formula & space group & case & theory & remark & result \\
\hline
reaction SiH3CH3* → CH3* + SiH3* on Ru/Si-terminated CsCl-type RuSi(110) precovered with 7.2 Cl per nm² & - & surface cell area 0.97 nm² & optB88-vdW//rev-vdW-DF2 & the same calculation in rev-vdW-DF2 missed its lab check on clean surfaces' barriers; the layer rearranges into a higher form than its reference, and a lower one may exist; the barrier may be too high, as the path starts above the reactants' lowest state; the surface itself rearranges & intrinsic activation energy of the surface step, from the adsorbed reactant 1.54 eV \\
reaction Ru(C2H5)Cp(CO)2* → Ru(CH3CH)Cp(CO)2* + H* on Ru(10-15) precovered with 1.8 (Cp) per nm² & - & surface cell area 1.69 nm² & harmonic transition-state theory on r2SCAN+rVV10//rev-vdW-DF2 & the same calculation in rev-vdW-DF2 missed its lab check on clean surfaces' barriers; the barrier may be far too high, as the path may not begin at the reactant's lowest pose; may be too fast, as any rise to the separated fragments isn't counted & base-10 logarithm of the forward reaction rate constant in s⁻¹ at 200 °C 10.7; base-10 logarithm of the forward reaction rate constant in s⁻¹ at 300 °C 11.0; base-10 logarithm of the forward reaction rate constant in s⁻¹ at 400 °C 11.2; log10 of the reactive uptake coefficient at 300 °C, excluding site blocking by the layer 0.0 \\
Si$_{3}$H$_{8}$* + I* → SiH$_{3}$SiH$_{2}$SiH$_{2}$* + HI* on the Si-terminated HfSi(210) surface (b < c < a) & - & - & harmonic transition-state theory on optB88-vdW//rev-vdW-DF2 & the same calculation in rev-vdW-DF2 missed its lab check on barriers; an adsorbate has partly split & log10 of the forward rate coefficient in s⁻¹ per surface site at 200 °C, for unit coverages of the reactants 1.0; log10 of the forward rate coefficient in s⁻¹ per surface site at 300 °C, for unit coverages of the reactants 3.1; log10 of the forward rate coefficient in s⁻¹ per surface site at 400 °C, for unit coverages of the reactants 4.6; 300 °C reverse rate constant per site at unit coverages, log10(k/s⁻¹) 12.3 \\
a-In-Zn-O (cation ratio In:Zn = 2:1) & - & O atom (bonded to 3 In and 1 Zn; 2.73 Å from the defect) at an O vacancy holding two H (charge +2; as one H on metal and a hydroxyl; the missing O was bonded to 4 In; nearest metals In at 1.9 Å, In at 2.4 Å, In at 2.5 Å, In at 2.9 Å and Zn at 3.5 Å) & r2SCAN & not checked against measurements; a learned potential made the glass; without the cell's charged background, about 0.2 eV higher per unit of positive charge; with the core hole its sign may differ & O 1s binding energy shift in the initial-state approximation, relative to the O mean in the pristine film 0.30 eV; O 1s BE shift (initial state only, same atom, defective minus pristine) 0.55 eV \\
aqueous cleavage of the Ti-N bond of Ti(OOH)(OH)2-NHTi(OH)3 (a cluster model of titanium nitride in peroxide) by HCl & - & 3 additional explicit water molecules, 1 M preassociated etchant, incoming ligand binds to the metal first & ωB97M-V/SMD//B3LYP-D4 & this method missed its lab check; rough, as its top isn't a saddle; the metal has fewer neighbors than in many solids, so may react far more easily than its film; the metal may hold too few waters; ωB97M-V's barriers on metals are below measured ones; forms with a further bridge, which can be much lower, were left out & ΔG‡ at 25 °C (maximum rise in G from the reactants or any prior minimum) 60.9 kJ/mol; log10 of the reaction rate per bond in 1/s from the Eyring equation at 25 °C with the preassociated etchant complex at 1 M 2.1 \\
AlN(10-10), with one F on each top Al and one H on each top N & - & surface F atom (bonded to Al, and to Hf of the adsorbate; accepting an H bond from N; level with the adsorbate-free surface's top heavy atom; one of 2 alike) beside intact adsorbed Hf(NMe2)4, θ = 1.08 nm⁻² & r2SCAN on r2SCAN+rVV10 geometries & - & Bader effective charge of fluorine in the ground state -0.87 e; net Bader charge of the core-ionized fluorine atom, core-hole charge included -0.08 e; range (max − min) of F 1s shifts over like atoms in the initial-state approximation 0.12 eV \\
Si-Ge bond-breaking step in wet etching of SiGe (modeled by the SiH$_{2}$(GeH$_{3}$)-GeH$_{3}$ cluster) by liquid water & - & 2 additional explicit water molecules, pure water, direct pathway without an adduct & ωB97M-V/SMD//B3LYP-D4 & this method missed its lab check; in ωB97M-V/SMD it lies below a neighboring minimum, so is no barrier from that side & TS2 free energy vs. free reactants (2 H transfers, 25 °C) 104.0 kJ/mol \\
the gas-phase ligand exchange Rh(hfac)(CO)2 + AlH(CH3)2 → RhH(CO)2 + Al(hfac)(CH3)2 & - & hfac: hexafluoroacetylacetonate & transition-state theory with Eckart tunneling on ωB97M-V//ωB97X-D3(BJ) & not checked against measurements; overstated, as the saddle lies below the reactants & log₁₀ reaction probability per collision (100 °C, high-pressure limit) -2.2; log₁₀ reaction probability per collision (200 °C, high-pressure limit) -3.0; log₁₀ reaction probability per collision (300 °C, high-pressure limit) -3.5; log₁₀ reaction probability per collision (400 °C, high-pressure limit) -3.8 \\
α-Ge & - & point defect Co$_{\mathrm{Ge}}$, at the measured lattice, charge -1, spin 1, about C3v symmetry, nucleus: Ge with 4 Ge at 2.45 to 2.47 Å, 3.97 Å from the atom with the most spin, mean of 3 alike & r2SCAN on HSE06 geometries & sensitive to the k-mesh; the isotropic part lacks core polarization & a$_{iso}$(⁷³Ge) -4.10 MHz; ⁷³Ge dipolar hyperfine constant T (A∥ = a$_{iso}$ + 2T) 0.34 MHz \\
isolated system of one neutral tantalum atom and one neutral lead atom & - & lowest state found, head-on (180° c.m. scattering), c.m. energies & scalar-relativistic MP2 & not checked against measurements & classical turning point at 300 eV 1.029 Å \\
gas-phase chlorination of allyl(dicarbonyl)cyclopentadienylmolybdenum by Al(CH$_{3}$)$_{2}$Cl, giving dicarbonylchlorido(cyclopentadienyl)molybdenum and Al(CH$_{2}$CHCH$_{2}$)(CH$_{3}$)$_{2}$ & - & - & ωB97X-D3(BJ) & - & bond length r(Mo–C) (reactant 1, reacting bond) 2.20 Å; Mayer bond index for the Mo-C bond that reacts in the first reactant 1.98; q$_{Hirshfeld}$(Mo) in the first reactant 0.38 e; internuclear distance of the reacting Al–Cl bond in the second reactant 2.11 Å; Mayer bond order of the reacting Al-Cl bond in the second reactant 1.14; Hirshfeld charge on Al in the second reactant 0.58 e \\
the gas-phase ligand exchange SiH2I2 + Si(CH3)3(N(CH3)2) → SiHI2N(CH3)2 + SiH(CH3)3 & - & - & r2SCAN-D4//ωB97X-D3(BJ) & not checked against measurements & heat of reaction ΔH at 298 K -16.7 kJ/mol \\
otherwise H-covered Si(110) & - & reaction SnH3* + H* → SnH2* + H2(g) (elimination from an adsorbed fragment; the group's H leaves with the other site's H) at two bonded surface atoms (Ge-SnH3 and Ge-H), 1.25 nm² cell & r2SCAN+rVV10 & - & Δμ$_{⊥}$ per cell (TS minus unreacted surface, positive toward vacuum) 0.20 e Å; Hirshfeld charge on the reacting Ge atom in the transition state -0.03 e; Hirshfeld charge on the reacting Sn atom in the transition state 0.38 e \\
transition state 2 of the Ge(OH)$_{3}$-OGe(OH)$_{3}$ + OH⁻ reaction in aqueous solution (Ge–O scission, cluster model of GeO$_{2}$) & - & 1 further explicit water, etchant at 1 mol/L, associative path; at this point: Ge-O breaks & ωB97M-V/SMD//B3LYP-D4 & - & Wiberg bond index of the Ge–O bond to the leaving group 0.14; central Ge atomic charge (IAO) 1.75 e; IAO partial charge of the leaving oxygen atom -1.01 e \\
Si$_{2}$Zr & Cmcm, no. 63 & vacancy-assisted rhodium migration, substitutional on the Si site, bound to V_Si, lattice parameters c < a < b & RPBE on r2SCAN geometries & the same calculation in r2SCAN missed its lab check & extrinsic diffusion activation energy (fixed vacancy concentration) 1.55 eV \\
monoclinic HfO2 & P21/c & F on O's site next to Sc on Hf's site, charge +1, spin 1/2, on the O site with 3 Hf at a mean 2.08 Å, about C1 symmetry, nucleus: F with 2 Hf at 2.15 to 2.27 Å and 1 Sc at 2.19 Å, part of the defect, 2.78 Å from the atom with the most spin & DD-PBE0 on HSE06 geometries & - & a$_{iso}$(¹⁹F) 9.98 MHz; anisotropic hf coupling A$_{aniso}$ of ¹⁹F (A∥ = A$_{iso}$ + 2A_aniso) 14.2 MHz; Voronoi atomic spin population ρ 0.006 electrons \\